First-principles data

Task: estimate the r2SCAN + SOC result for ZnWN2 (P63/mmc) (remark: The undoped crystal's own electrons and holes change the coefficient by 10 μV/K or more up to 10¹⁸ per cm³ at 600 K and up to 10¹⁹ at 900 K, and the second set's often at heavier doping and lower temperature too. Those values, of which some even have their sign reversed, hang on the gap, and on giving electrons and holes the same relaxation time. r2SCAN usually makes a gap too narrow. HSE06 gives these bands a gap of 0.95 eV).
Answer: Seebeck coefficient at zero doping and T = 300 K -201 μV/K, Seebeck coefficient at zero doping and T = 600 K -140 μV/K and Seebeck coefficient at zero doping and T = 900 K -112 μV/K

Task: estimate the r2SCAN+rVV10 result for Cs2Gd6N2Te7 (C2/m).
Answer: mean on-site interatomic force constant (IFC) for Cs 22 N/m, mean on-site interatomic force constant (IFC) for Gd 139 N/m, mean on-site interatomic force constant (IFC) for N 164 N/m and mean on-site interatomic force constant (IFC) for Te 77 N/m